CsAlTe2 (100) surface (I4/mcm), 13.4-Å-thick slab
functional: LAK
IP: 5.37 eV

SrRuSi3 (I4mm)
functional: v2-sregTM
mean density of states in a window of roughly ±0.4 eV centred on E_F: 0.489 states/eV per atom

Ba2AgCu (11-20) surface (R3m), 4.6-Å-thick slab
functional: AM05
mean density of states in a window of roughly ±0.2 eV centred on E_F: 0.421 states/eV per atom

ZrMo2SiC4 (P3m1)
functional: OFR2
mean density of states in a window of roughly ±0.2 eV centred on E_F: 0.339 states/eV per atom

Ba2Cd (I4/mmm)
functional: hybrid DFT (HSE06)
mean density of states in a window of roughly ±0.2 eV centred on E_F: 0.888 states/eV per atom
Fermi velocity averaged over the Fermi surface: 4.807 10⁵ m/s

CaMg2MnSe4 (Fmmm), Se-site As (next to 1 Ca, 4 Mg and 1 Mn), site fraction 1/16
functional: DFT (r2SCAN)
cell parameter a: 7.968 angstrom
unit-cell parameter b: 7.973 angstrom
c lattice constant: 11.00 angstrom
average of the 6 shortest interatomic distances from the doping site: 2.745 angstrom
relative change in volume per atom: -0.228 %

FrLiZnPo2 (I-4m2)
functional: hybrid DFT (HSE06)
cell volume per atom: 35.0 Å³/atom

NaAlSe2 (C2/m)
functional: DFT (PBEsol)
compression modulus: 20 GPa

V5Pd7 (100) surface (C2/m), 4.1-Å-thick slab
functional: DFT (r2SCAN)
remark: doubtful: the cells may be in different spin or electronic states, so their differences needn't come from the stated change
magnetization M: 1.13 Bohr magnetons per atom

ordered Sn0.1875Si0.3125Ge0.5 (R3m)
functional: MACE-MPA-0 (machine-learned potential)
compression modulus: 64 GPa

Zr2TiGeO8 (Cmm2), neutral Ge-on-Zr antisite (site 1 of 2), 24-atom cell, μ_i = μ_i(pure element)
functional: LAK
remark: doubtful: it includes the strain energy of another functional's geometry
energy of formation: 5.89 eV

PdTl2F6 (Fm-3m), Tl-site Ge, site fraction 1/8
functional: r²SCAN0
calculated widest DOS gap near the Fermi level E_F: 1.493 eV
calculated energy gap between occupied and unoccupied states: 0.691 eV
net μ_spin per cell: 1 μB
largest single-site spin moment (m_max): 0.586 μB